Computed values

β-Si3N4, phosphorus-oxygen pair (P_Si–O_i), charge 0, spin 1/2, about Cs symmetry, nucleus: Si with 4 N at 1.73 to 1.75 Å, 3.34 Å from the atom with the most spin, mean of 2 alike
functional: HSE06 hybrid DFT
N↑ − N↓ in the atom's Voronoi cell: 0.000 electrons

4H-SiC, phosphorus-vacancy pair (P_Si–V_C), 4H polytype, charge 0, spin 1/2, on the quasi-cubic site of C and the quasi-cubic site of Si, about Cs symmetry, nucleus: C with 4 Si at 1.88 to 1.91 Å, 4.76 Å from the atom with the most spin, mean of 2 alike
functional: r2SCAN on HSE06 geometries
N↑ − N↓ in the atom's Voronoi cell: 0.046 electrons